Simulation summary

At the r2SCAN level, tetragonal Hf1 Mg1 Pt1 Zn1 [P4₂/mmc] shows a mean atomic volume of 17 Å³ per atom. According to PBEsol, orthorhombic Ni6 Ta1 V2 Zn3 [Cmmm] has a Debye characteristic temperature from elastic data of 437.7 K. At the r2SCAN level, monoclinic Al2 Co1 Pt1 [P2₁] shows a magnetic moment per atom of 0.3 μB per atom. At the HSE06 level, tetragonal Mg1 Pb3 S2 Se1 Te1 [I4mm] (-0.8% strain applied along the [110] axis) shows a calculated Eg^dir of 1.294 eV and an optical transition energy (median) of 3.647 eV. At the N12 level, tetragonal Ag1 Co1 Ir1 Ti1 [P4₂22] shows a magnetic moment per atom of 0.2 μB per atom. According to PBEsol, CuInSn [F-43m] (remark: without LO-TO splitting) has a highest Γ-point phonon frequency of 151 cm^-1. According to GLLB-SC, CuCNS [P63mc] (-2.4% uniaxial strain along [1-100], other dimensions held) has a reciprocal of the direction-averaged inverse hole effective mass of 0.730 mₑ. At the LDA level, rhombohedral Ge2 Ir1 Ni1 Si2 [R3̄m] shows a near-Fermi-level density of states (DOS, window half-width ≈ 0.2 eV) of 0.323 states/eV per atom. At the HSE06 level, tetragonal Cd2 Cu1 Sc1 Te4 [I4̄2m] (keeping the CuCd₂GaTe₄ lattice) shows a calculated band gap Eg of 2.1 eV. At the PET-OMat-S (machine-learned potential) level, tetragonal Hf1 Li4 Sc5 [P4/mmm] (remark: without LO-TO splitting) shows a highest Γ-point phonon frequency of 369 cm^-1. At the HSE06 level, PbCd2ZnSe4 [Cm] (-0.8% biaxial strain in the (010) plane) shows a mean atomic volume of 29 Å³ per atom. According to r2SCAN, monoclinic Co1 Ge1 Zr2 [P2₁/m] (+0.5% (010) biaxial strain) has a near-Fermi-level density of states (DOS, window half-width ≈ 0.2 eV) of 0.916 states/eV per atom, a strain energy Es of 0.457 meV per atom and a ⟨σ∥⟩ (tension positive) of 0.819 GPa.